Simulation summary

According to r²SCAN, La2Rh2AuSi3 [Amm2] has a stiffness coefficient c44 of 66.0 GPa, a stiffness coefficient c55 of 74.7 GPa and a stiffness coefficient c66 of 89.8 GPa.

According to r²SCAN, Y4Ni2Zn3 [P2/m] has a stiffness coefficient c46 of -6.9 GPa.

According to r²SCAN, Ti2WIn [P4/mmm] has a stiffness coefficient c11 of 248 GPa, a stiffness coefficient c12 of 113 GPa, a stiffness coefficient c13 of 104 GPa, a stiffness coefficient c33 of 188 GPa, a stiffness coefficient c44 of 75.6 GPa and a stiffness coefficient c66 of 88.4 GPa.

At the r²SCAN level, SrMg5In7 [Imm2] shows a stiffness coefficient c11 of 59.8 GPa, a stiffness coefficient c12 of 32.2 GPa, a stiffness coefficient c13 of 27.8 GPa, a stiffness coefficient c22 of 62.1 GPa, a stiffness coefficient c23 of 30.7 GPa and a stiffness coefficient c33 of 81.9 GPa.

At the r²SCAN level, InAlS2 [I4/mcm] shows a stiffness coefficient c11 of 72.3 GPa, a stiffness coefficient c12 of 23.6 GPa, a stiffness coefficient c13 of 12.7 GPa, a stiffness coefficient c33 of 132 GPa, a stiffness coefficient c44 of 27.9 GPa and a stiffness coefficient c66 of 17.2 GPa.

At the r²SCAN level, ScTaP [Pnma] shows a stiffness coefficient c11 of 284 GPa, a stiffness coefficient c12 of 105 GPa, a stiffness coefficient c13 of 79.4 GPa, a stiffness coefficient c22 of 267 GPa, a stiffness coefficient c23 of 97.1 GPa and a stiffness coefficient c33 of 304 GPa.

At the r2SCAN+rVV10 level, MgZnTe2 [Pmn21] shows a stiffness coefficient c11 of 72.5 GPa, a stiffness coefficient c12 of 23.3 GPa, a stiffness coefficient c13 of 35.8 GPa, a stiffness coefficient c22 of 73.6 GPa, a stiffness coefficient c23 of 38.7 GPa and a stiffness coefficient c33 of 59.8 GPa.

According to r²SCAN, SrPdCu2Ga4 [R-3m] has a stiffness coefficient c11 of 148 GPa, a stiffness coefficient c12 of 62.7 GPa, a stiffness coefficient c13 of 39.0 GPa, a stiffness coefficient c33 of 115 GPa, a stiffness coefficient c44 of 37.2 GPa and a stiffness coefficient c14 of -21.7 GPa.